First-principles data

| Compound | Symmetry | Case | Functional | Remark | Result |
|---|---|---|---|---|---|
| Al2 Ga1 In1 O6 | R-3, no. 148 | neutral interstitial aluminum (Al_i), 40-site supercell | MGGAC | - | calculated width of the largest electronic gap close to E_F 3.060 eV; calculated occupied-unoccupied gap 0.000 eV |
| Cu12 Nb2 Ti1 | I4/m, no. 87 | - | PBEsol | - | heat of formation 0.04 eV atom⁻¹ |
| C1 N3 Nb2 Ti2 | P4/mmm, no. 123 | - | PBEsol | - | average DOS within approximately ±0.2 eV of the Fermi level 0.413 states/eV per atom; Hill-averaged shear modulus G_H 188.9 GPa; Young's modulus (Voigt–Reuss–Hill average) 471.2 GPa; elastic stiffness c11 549.7 GPa; elastic stiffness c12 263.0 GPa; elastic stiffness c13 115.9 GPa |
| Ge1 Si3 | I-42d, no. 122 | (110) face, hydrogen-terminated film, 7.8 Å thick | r2SCAN | - | EA 3.36 eV |
| zircon-type PrCrO4 | - | (100) face, d_slab = 3.6 Å | r2SCAN | - | largest atomic spin magnetic moment 1.852 Bohr magnetons |
| Cs2 H6 Si1 | Fm-3m, no. 225 | (110) face, d_slab = 11.8 Å | N12 | doubtful: it includes the strain energy of another functional's geometry | surface energy per unit area 0.13 J m⁻² |
| Ba3 Ga2 | C2/c, no. 15 | (110) face, d_slab = 12.3 Å | rev-vdW-DF2 | - | average DOS within approximately ±0.2 eV of the Fermi level 0.859 states/eV per atom |
| Co4 Ni1 Pd2 Pt3 | P4/mmm, no. 123 | - | HSE06 | doubtful: the cells may be in different spin or electronic states, so their differences needn't come from the stated change | average DOS within approximately ±0.2 eV of the Fermi level 0.392 states/eV per atom; spin polarisation in the vicinity of the Fermi level -47.67 %; largest atomic spin magnetic moment 2.384 Bohr magnetons |
| Zr3Ni8Al | Cm | Sc substituting for Zr (next to 1 Al, 12 Ni and 3 Zr), 1 in 9 | PET-OMat-S (machine-learned potential) | - | ΔE_sub -0.14 eV |
| Cd6 S2 Se3 Te1 | P31m, no. 157 | - | MACE-MPA-0 (machine-learned potential) | without LO-TO splitting | top zone-centre optical mode 249 cm-1 |
| AlB3P2As2 | P3m1 | - | PBEsol | without LO-TO splitting | top zone-centre optical mode 728 cm-1 |
| Fe2Co3 | R-3m | (0001) surface, 8.1 Å film | LDA | - | surface energy per unit area 3.22 J m⁻² |
| RbCsBr2F2 | I4mm | K replacing Rb, 1 in 5 | r2SCAN | - | ΔE_sub 0.07 eV |
| Au5 Hf1 | C2/m, no. 12 | (100) face, d_slab = 17.6 Å | r2SCAN | - | surface energy per unit area 1.11 J m⁻² |
| Heusler MnRh2Al | - | - | LDA | - | magnetic moment per atom 1.01 μB/atom |
| As2 S4 Sr1 | P1, no. 1 | neutral sulfur vacancy (VS) (site 3 of 4), 35-site supercell | r2SCAN | - | calculated width of the largest electronic gap close to E_F 1.658 eV; calculated occupied-unoccupied gap 1.658 eV |
| C1 Cr1 Mo1 | Ima2, no. 46 | - | PBEsol | - | average DOS within approximately ±0.4 eV of the Fermi level 0.798 states/eV per atom; excess enthalpy over a mechanical mixture of I4/mcm Cr2C and I4/mcm Mo2C 66.91 meV/atom |
| Ga4 La2 Pt1 Zn3 | P-4m2, no. 115 | neutral interstitial gallium (Ga_i), 30-atom supercell, elemental reference states | rev-vdW-DF2 | doubtful: it includes the strain energy of another functional's geometry | defect formation enthalpy ΔH_f 1.76 eV |
| As1 Cu1 Ga2 Se2 | Cmc21, no. 36 | (010) face, d_slab = 10.3 Å | HSE06 | - | EA 3.77 eV |
| Ge2 Ir1 La1 | Cmcm, no. 63 | (001) face, d_slab = 6.6 Å | PET-OMAD-S (machine-learned potential) | - | surface energy per unit area 1.03 J m⁻² |
| Nb1 S2 | R3m, no. 160 | atomically thin sheet, number of layers: 2 | rVV10 | - | work function Φ 5.50 eV |
| Co6 Fe1 Ni2 | - | film, in (001) orientation,, ~10 Å thick, indexed on the ordered crystal's axes, outermost Co replaced by Mn | r2SCAN | - | magnetic moment per atom 2.14 μB/atom |
| H4 Mg4 P3 Ra4 Sb1 | P3m1, no. 156 | - | PET-MAD-S 1.6 (machine-learned potential) | - | bulk modulus K 40 GPa |
| Ca2PbBr6 | - | Cl substituting for Br (next to 1 Ca and 2 Pb) in a sheet, 1 in 18 | HSE06 | - | a 4.333 angstrom; b-axis lattice constant 22.65 angstrom; vertical distance between the top and bottom atoms 3.247 angstrom; average distance from the dopant site to its 3 nearest neighbors 2.862 angstrom; relative change in area per atom -0.285 % |